Calculated properties

According to r2SCAN+rVV10, the reaction O-H* + PH2(tBu) → O-PH(tBu)* + H2 (PH2(tBu) = (tert-butyl)phosphine) on a-Al2O3 with an OH site density of 7.2 sites/nm² (1.11 nm² cell) (remark: one patch of a glass that a learned potential made; the slab has a lower form) has a length of the new P-O bond in the product of 1.61 Å.
According to r2SCAN+rVV10, single Rh atom on S-deficient freestanding monolayer 1T-SnS2, one S atom removed from the top surface (at its deepest site) has an out-of-plane position relative to the sheet centre plane of -0.81 Å, a Q_B(Rh) of -0.08 e, a Rh magnetic moment (Hirshfeld) of 0.28 Bohr magnetons, a total magnetic moment of 1 Bohr magnetons, a nearest-neighbor Rh–S distance of 2.37 Å and a nearest-neighbor Rh–Sn distance of 2.48 Å.